First-principles data

Q: What does GGA-PBE give for LaAl₂Ge₂(10-12) surface (P-3m1)?
A: The work function is 4.0 eV.